Simulation summary

Ni2CuAl3(110) in No. 123 (8.2-Å-thick slab) was studied in HSE06, where its work function equals 4.78 eV.
Within LDA, a (11-20)-oriented film of Au2InSn (≈8-Å-thick layer, indices in the ordered crystal's lattice basis) is found to have a work function of 4.52 eV.